vdW-DF3-opt2 predicts that a sheet of Nb3Te2 (I4/mmm) (1 layer) (remark: doubtful: it includes the strain energy of another functional's geometry) has an enthalpy of formation of -0.3 eV/atom.

HSE06 hybrid DFT gives the (001) face of Hf-Pt compound Hf2Pt3 (I4/mmm) (21.8 Å film) a density of states N(E) averaged over approximately EF ± 0.2 eV of 0.531 states/eV per atom.

HSE06 hybrid DFT gives InGeI3 (Cmcm) a calculated bandgap of 2.2 eV.

PBEsol+DMFT gives the (110) face of Cs2Rh2NiS4 (cesium rhodium nickel sulfide) (Fmmm) (7.6 Å film) a max. long-lived d moment (PM state) of 0.411 Bohr magnetons and a largest instantaneous d-shell magnetic moment of 1.255 Bohr magnetons.

DFT (PBEsol) predicts that the (001) face of Zr-Zn compound Zr2Zn3 (Cmcm) (8.4 Å film) has a γ_surf of 1.8 J/m^2.

r2SCAN+D3(BJ) predicts that a neutral V_Se center (next to 2 Ti and 1 Zr) in ordered Zr0.5Ti0.5Se2 (C2/m) (36-atom cell) has a density of states N(E) averaged over approximately EF ± 0.4 eV of 0.395 states/eV per atom.

r2SCAN+D3(BJ) gives the (100) surface of Ga3Al2N2P3 (I-4m2) (5.4 Å film) an ionisation energy of 4.7 eV.

optB88-vdW gives the (110) face of Hf-Ir-Sn compound HfIrSn (F-43m) (8.9 Å film) a work function of 4.0 eV.

TM predicts that the (11-20) face of RaCd2As2 (radium cadmium arsenide) (P-3m1) (9.1 Å film) has an ionisation energy of 3.7 eV.

r2SCAN meta-GGA gives a neutral O interstitial in Ti4Cu3O12 (Im-3) (38-atom cell, from the pure elements) a ΔEf of 1.8 eV.

r2SCAN meta-GGA predicts that the (110) face of V-Ru-Ga compound V2Ru2Ga (Cmcm) (8.9 Å film) has a γ_surf of 2.9 J/m^2.

r2SCAN meta-GGA gives a neutral Sn-on-Na antisite (site 2 of 2) in Na2CdSnCl6 (R3) (30-atom cell) (remark: doubtful: the cell may not be fully relaxed) a mean radial displacement of the defect's first coordination shell (positive outward) of 0.017 Å and a maximum displacement of a host atom from its unrelaxed position of 0.356 Å.

r2SCAN meta-GGA gives ordered MgAl0.5Ga1.5GeN4 (Cm) a mean atomic volume of 12 Å³ per atom.

SCAN+rVV10 gives the (001) face of LaBiO4 (lanthanum bismuth oxide) (C2/c) (10.3 Å film) an electron affinity (EA) of 4.8 eV.

HISS predicts that ordered Cd0.5Hg0.5Te (I-42d) has a calculated minimum direct band gap of 1.000 eV.

BEEF-vdW predicts that a neutral V_Ni center in Ca-Ni-Al compound CaNi3Al2 (P6/mmm) (36-atom cell) has a density of states N(E) averaged over approximately EF ± 0.4 eV of 0.459 states/eV per atom.

HSE12s predicts that the (110) face of La-Ag-Zn compound La5AgZn4 (P4/mmm) (7.9 Å film) has a calculated bandgap of 0.0 eV.

r2SCAN meta-GGA predicts that the (110) surface of PtAg3Zn4 (P4/mmm) (8.2 Å film) has a mean nearest-neighbour distance of 2.652 Å, a slab thickness d between the centres of the outermost atoms of 6.598 Å and a shortest interatomic distance of 2.541 Å.

r2SCAN meta-GGA predicts that the LiCrGe2O6(001) surface (C2/c) (10.2 Å film) has a γ_surf of 1.3 J/m^2.

rev-vdW-DF2 predicts that TiZrSeO5 (Pm) has a net spin moment of 0.0 Bohr magnetons per atom.

r2SCAN meta-GGA predicts that a Hf_Ti center in Ti-Rh-In compound Ti3Rh2In3 (P-62m) (1 in 9) has a lattice constant a of 7.294 Å, a length of lattice vector c of 3.098 Å, a mean dopant–neighbour distance over the 12 closest atoms of 2.957 Å and a change in average atomic volume of 1.399 %.

TASK gives NbCrB2 (niobium chromium boride) (Pm) a density of states N(E) averaged over approximately EF ± 0.4 eV of 0.462 states/eV per atom.

DFT (PBEsol) predicts that a neutral v_V center (site 4 of 7) in V-W compound V15W (Cmmm) (32-atom cell) has a density of states N(E) averaged over approximately EF ± 0.4 eV of 1.500 states/eV per atom.

HSE06 hybrid DFT gives Ta substituting for Zr in Hf2Zr2Al3 (P6/mmm) (1 in 12) a density of states N(E) averaged over approximately EF ± 0.4 eV of 0.406 states/eV per atom.